According to HSE06, tetragonal Pd2 Ta3 in I4/mmm has an elastic constant C33 of 260.2 GPa, an elastic constant C44 of 109.7 GPa and a Poisson's ratio (Voigt–Reuss–Hill average) of 0.355.
According to r2SCAN-L, hexagonal Ba3 O9 Ru2 Zr1 in P6₃/mmc has a density of states within about 0.4 eV of the Fermi energy of 0.491 states/eV per atom.
According to rVV10, the neutral tungsten vacancy (V_W) (site 4 of 4) in rhombohedral Mo1 S10 W4 in R3m (supercell of 45 atoms) has a calculated ε(lowest unoccupied) − ε(highest occupied) of 0.047 eV.
According to HSE06, the hexagonal Cd2 Th1 (112̄0) surface in P6/mmm (12.5 Å thick film) has a calculated band-gap energy of 0.00 eV.
At the revTPSS level, the theta-Al₂O₃ (100) surface (11.5 Å thick film) shows an ionization energy of 6.89 eV.
At the rVV10 level, a neutral Te vacancy in Ti3Te2 in I4/mmm (45-atom cell) shows a density of states within about 0.4 eV of the Fermi energy of 0.980 states/eV per atom.
According to SCAN+rVV10, the (100) surface of Pb2SnSe3 in Cmmm (9.1 Å film) has an electron affinity χ of 3.76 eV.
According to SG4, a 2D form of triclinic As1 S2 Tl1 in P1̄ (N = 2 layers) has an electron affinity χ of 3.46 eV.
Experiment gives As1 Ti1 (P63/mmc) a formation enthalpy of -35.8 kcal/mol, or -0.776 eV/atom (298 K). At the HSE06 level, cubic As1 Ti1 in P2₁3 (remark: doubtful: it includes the strain energy of another functional's geometry) shows an E_f of -0.96 eV atom⁻¹.
At the AM05 level, cubic Ti1 Zn4 Zr1 in F4̄3m shows a density of states within about 0.4 eV of the Fermi energy of 0.814 states/eV per atom, an electron spin polarization in an energy window around E_F of -14.64 % and a largest atomic spin magnetic moment of 1.051 μ_B.
At the r2SCAN+D4 level, the orthorhombic La2 Mg1 (100) surface in Cmcm (7.6 Å thick film) shows a work function φ of 2.77 eV.
According to HSE06, the rhombohedral Ag1 Au6 Sn8 (101̄1) surface in R3̄ (13.1 Å thick film) (remark: doubtful: it includes the strain energy of another functional's geometry) has an E_surf of 0.44 J/m2.
According to PET-MAD-S 1.6 (machine-learned potential), hexagonal C2 S1 V4 Zn1 in P6̄m2 has an elastic constant C44 of 120.4 GPa, a Poisson's ratio (Voigt–Reuss–Hill average) of 0.217, a longitudinal sound velocity v_l (polycrystalline) of 7.019 km s⁻¹, a transverse wave speed c_T in a polycrystalline solid of 4.219 km s⁻¹ and a Debye temperature (elastic) of 614.6 K.
At the OFR2 level, tin on the antimony site (Sn_Sb) in triclinic Ca1 Pt5 Sb1 in P1̄ (1 out of 6) (remark: doubtful: the cells may differ in a second way, such as a distortion that only some of them made, so their differences needn't come from the stated change) shows a density of states within about 0.4 eV of the Fermi energy of 0.626 states/eV per atom.
In the lab, the (001) surface of Ta (Im-3m) shows a work function of 4.15 eV (single crystal, (001) face). According to SCAN+rVV10, the (001) surface of Ta in Im-3m (4.9 Å film) has a work function φ of 3.86 eV.
At the HSE06 level, the rhombohedral Bi2 Li4 Sr1 (112̄0) surface in R3̄m (4.8 Å thick film) shows an average nearest-neighbor distance ⟨d_NN⟩ of 2.806 Å, a film thickness t from the outermost nuclear positions of 2.708 Å and a minimum interatomic distance of 2.700 Å.
At the HSE06 level, the (100) surface of Cs2AuH5 in I4mm (6.2 Å film) shows an ionization energy of 3.61 eV.
At the r2SCAN+rVV10 level, the monoclinic Pb5 S1 Te4 (010) surface in C2/m (6.7 Å thick film) shows an E_surf of 0.61 J/m2.
At the mBEEF level, a (100) slab of Co1 Sn2 (ca. 13 Å thick, outermost tin exchanged for zirconium) shows a work function φ of 2.91 eV.
Measurements on SnO2 (rutile, P42/mnm) find a band gap of 3.7 eV (0 K). At the r2SCAN level, SnO2 in P63/mmc shows a calculated band-gap energy of 2.40 eV.
According to HSE12, ZrTi5N6 in P4/mmm has a density of states within about 0.4 eV of the Fermi energy of 0.295 states/eV per atom.
At the rev-vdW-DF2 level, the orthorhombic Al2 Ba1 Pt1 (001) surface in Cmcm (11.0 Å thick film) (remark: doubtful: it includes the strain energy of another functional's geometry) shows an E_surf of 1.09 J/m2.
At the PBEsol level, the (001) surface of beta-PtO2 in Pnnm (7.9 Å film) shows a work function φ of 5.73 eV.
According to HISS, monoclinic Al2 O7 V2 in C2/c has a largest atomic spin magnetic moment of 0.813 μ_B.